DFT results

Within LDA, ordered HgCl₀.₅I₀.₅ (I4mm) (uniaxial strain ε = +1% along [110]) is found to have a mean atomic volume of 29.3 Å³/atom.
ordered W₀.₅Mo₀.₅ (Pmmm) ((100)-plane biaxial strain: -3%) was studied in EAM (force field), where its mean atomic volume equals 15.3 Å³/atom.
NbSSe (P-3m1) was studied in GFN1-xTB (tight binding) (remark: doubtful: it relaxed to a cell whose proportions differ from the given one's by over 8%), where its mean atomic volume equals 16.6 Å³/atom.
Within LDA, Al₃GaIn₂Sb₆ (Cm) is found to have a mean atomic volume of 30.2 Å³/atom.